Crystal, Space group, System, Functional, Remark, Result
orthorhombic Mo3ReS4Se4, Pmm2, "V_Se[0] (next to 1 Mo and 2 Re), 24-atom cell", rVV10, "doubtful: the average over energy may be far from the value at the Fermi level itself, and can even change the other way", density of states within about 0.4 eV of the Fermi level 0.205 states/eV per atom
tetragonal Mo2CoNi, I4/mmm, "Mo_Co[0], 32-atom cell", DFT-r2SCAN, -, density of states within about 0.4 eV of the Fermi level 0.692 states/eV per atom; spin polarisation near the Fermi level 16.47 %; largest spin moment on one atom 1.459 μB
monoclinic ordered Sn0.1875Ge0.8125, Cm, "V_Ge[0] (site 7 of 13), 48-atom cell", DFT-r2SCAN, doubtful: a label or description may not fit the structure that was computed, density of states within about 0.4 eV of the Fermi level 0.156 states/eV per atom
LaAl2Si2, P-3m1, -, MS-B86bl, -, density of states within about 0.4 eV of the Fermi level 0.329 states/eV per atom
Ta2NbN3, P63/mmc, "Ti substituting for Ta, 1 in 16", mBEEF, -, density of states within about 0.4 eV of the Fermi level 0.282 states/eV per atom
orthorhombic La3Ni, Pnma, -, DFT-PBEsol, -, density of states within about 0.4 eV of the Fermi level 1.218 states/eV per atom
tetragonal Ba4Zn4N, I4/mmm, -, OFR2, -, density of states within about 0.4 eV of the Fermi level 0.726 states/eV per atom
tetragonal Ni3GeS4, I-42m, "Sb_Ni (site 1 of 2), 1 in 12", rev-vdW-DF2, -, density of states within about 0.4 eV of the Fermi level 0.703 states/eV per atom
trigonal Ta5W2CN6, P3m1, "Ti_W (site 2 of 2), 16.7% Ti", DFT-HSE06, -, density of states within about 0.4 eV of the Fermi level 0.201 states/eV per atom
orthorhombic CrPtPdNi, F222, -, DFT-r2SCAN, doubtful, density of states within about 0.4 eV of the Fermi level 0.917 states/eV per atom; largest spin moment on one atom 3.111 μB
monoclinic Hf4TiCrC4, C2/m, "V_C[0] (next to 1 Cr, 3 Hf and 2 Ti), 30-atom cell", DFT-HSE06, -, density of states within about 0.4 eV of the Fermi level 0.435 states/eV per atom
monoclinic HfPt2NiSi4, Pm, "Ge_Si (next to 2 Ni), 1 in 16", optB88-vdW, -, density of states within about 0.4 eV of the Fermi level 0.366 states/eV per atom
tetragonal CaIrAl3Ga3, P4mm, -, DFT-HSE06, -, density of states within about 0.4 eV of the Fermi level 0.270 states/eV per atom
hexagonal Nb4AuZnC2, P-6m2, "Nb_Au[0], 32-atom cell", DFT-r2SCAN, -, density of states within about 0.4 eV of the Fermi level 0.539 states/eV per atom
monoclinic Ba2ScP2, C2/c, -, r2SCAN+SOC, -, density of states within about 0.4 eV of the Fermi level 0.594 states/eV per atom
FeCoAs, P-62m, "Mn substituting for Fe, 1 in 9", DFT-r2SCAN, -, density of states within about 0.4 eV of the Fermi level 0.646 states/eV per atom; spin polarisation near the Fermi level -31.12 %; net spin moment of the cell 27 μB; largest spin moment on one atom 3.604 μB